DFT results

MACE-MPA-0 (machine-learned potential) run on CaZnOS in #186 finished: bulk modulus = 70 GPa
DFT-PBEsol run on Pd2AuCuSn4 in P-3m1 finished: bulk modulus = 108 GPa
rVV10 run on HgMoO4 in C2/c, on the lattice of MnMoO4 finished: bulk modulus = 136 GPa
PET-MAD-S 1.6+D3(BJ) (machine-learned potential) run on BaSn7P10 in #1 finished: bulk modulus = 37 GPa
DFT-PBEsol run on RuAl3 in #194 finished: bulk modulus = 148 GPa
DFT-HSE06 run on TaNbNiAl5 in #25 finished: bulk modulus = 143 GPa
SevenNet-0 (machine-learned potential) run on Nb3GaC2 in P63/mmc finished: bulk modulus = 188 GPa
PET-OMat-S (machine-learned potential) run on EuZn in Pnma, on the lattice of EuAg finished: bulk modulus = 23 GPa
DFT-r2SCAN run on PdAgF4 in #12 finished: bulk modulus = 71 GPa
PET-OMat-S (machine-learned potential) run on Zr3Al4 in #71 finished: bulk modulus = 104 GPa
DFT-PBEsol run on Nb4FeCu3 in #123 finished: bulk modulus = 186 GPa
PET-OMat-S (machine-learned potential) run on BeCo2Si in #123 finished: bulk modulus = 216 GPa
MACE-MPA-0 (machine-learned potential) run on Mg2Zn3Se4Te in #44 finished: bulk modulus = 49 GPa
SevenNet-l3i5 (machine-learned potential) run on Fe6GaSn in #187 finished: bulk modulus = 130 GPa
DFT-PBEsol run on ZnNiN in P4/mmm, on the lattice of MgNiN finished: bulk modulus = 133 GPa
SevenNet-l3i5 (machine-learned potential) run on InB5AsSb5 in #156 finished: bulk modulus = 62 GPa